Formula	Space group	System	Method	Result
zirconium nitride bromide	-	nanosheet, 180°-twisted bilayer, Br-on-N stacking	r2SCAN+rVV10	calculated smallest direct gap 2.345 eV
trigonal ordered CdTe₀.₅Se₀.₅	P3m1, No. 156	-	PBEsol	volume 31.2 Å³ per atom